tetragonal ScRhPtIn (I-4m2), (100) surface, 12.8 Å film by mBEEF → work function 4.11 eV
monoclinic Ti3TaNb (C2/m), (110) surface, 6.4 Å film by DFT-r2SCAN → calculated band gap 0.00 eV
hexagonal CaYS2 (P6_3/mmc), (11-20) surface, 9.7 Å film by DFT-r2SCAN → work function 2.55 eV
monoclinic In2Ga2PSb3 (Cm) by DFT-r2SCAN → unit cell dimension a 7.573 Å, lattice constant b 4.372 Å, unit cell dimension c 28.79 Å